crystal	space group	case	method	remark	formation enthalpy [eV]
Hf3ZrN	Pm-3m	neutral Hf vacancy, 35-atom cell, from the pure elements	PBEsol	-	3.81
tetragonal Ca<sub>2</sub>Pd<sub>3</sub>AuGa<sub>4</sub>	P-4m2	neutral vacant Pd site (Va<sub>Pd</sub>) (4-fold site), 30-atom cell, chemical potentials of the pure elements	r2SCAN	-	1.40
Hf2Fe3Sn	P63/mmc	neutral Fe-on-Sn antisite, 36-atom cell, from the pure elements	r2SCAN	-	0.08
monoclinic ordered Hf<sub>0.375</sub>Zr<sub>0.5</sub>Ti<sub>0.125</sub>N	Cm	neutral vacant Zr site (Va<sub>Zr</sub>) (site 3 of 4), 48-atom cell, chemical potentials of the pure elements	r2SCAN+SOC	doubtful: it includes the strain energy of another functional's geometry	2.45
monoclinic ordered Mg<sub>0.2</sub>Cd<sub>0.6</sub>Zn<sub>0.2</sub>Te	Cm	neutral Zn-on-Cd antisite (Zn<sub>Cd</sub>) (site 1 of 3), 30-atom cell, chemical potentials of the pure elements	PBEsol	doubtful	-0.02
triclinic Cd<sub>5</sub>Hg<sub>2</sub>Se<sub>7</sub>	P1	neutral Hg interstitial (Hg<sub>i</sub>), 28-atom cell, chemical potentials of the pure elements	SCAN+rVV10	doubtful: it includes the strain energy of another functional's geometry	1.89
tetragonal ZnIn<sub>2</sub>Se<sub>4</sub>	P-42m	neutral vacant Zn site (Va<sub>Zn</sub>), 28-atom cell, chemical potentials of the pure elements	r2SCAN	-	3.35
tetragonal Sc<sub>4</sub>ZrCu	P4/mmm	neutral O in an interstitial position (O<sub>i</sub>), 24-atom cell, chemical potentials of the pure elements	r2SCAN+rVV10	-	-6.56
tetragonal Pd<sub>6</sub>AuAg	P4/mmm	neutral Pd-on-Ag antisite (Pd<sub>Ag</sub>), 32-atom cell, chemical potentials of the pure elements	HSE06	doubtful: it includes the strain energy of another functional's geometry	0.28
orthorhombic ordered PbSe<sub>0.5</sub>Te<sub>0.5</sub>	Pmmn	neutral Pb interstitial (Pb<sub>i</sub>), 32-atom cell, chemical potentials of the pure elements	PET-MAD-S 1.6 (machine-learned potential)	-	1.94
orthorhombic Ti<sub>4</sub>GaC<sub>2</sub>	Cmcm	neutral vacant Ti site (Va<sub>Ti</sub>) (4-fold site), 42-atom cell, chemical potentials of the pure elements	r2SCAN+SOC	doubtful: it includes the strain energy of another functional's geometry	6.46
CaYZn10	Pmmm	neutral Zn vacancy (site 2 of 5), 24-atom cell, from the pure elements	PBEsol	-	1.06